Calculated properties

- wurtzite AlN (space group P63mc), Pt substituting for Al, charge +2, spin 1/2, about Cs symmetry, nucleus: Al with 4 N at 1.85 to 1.94 Å, 2.97 Å from the atom with the most spin, mean of 2 alike: PBEsol on HSE06 geometries (remark: the isotropic part lacks core polarization) a_iso(²⁷Al) -3.81 MHz, ²⁷Al anisotropic hyperfine constant b (A∥ = a + 2b) 0.41 MHz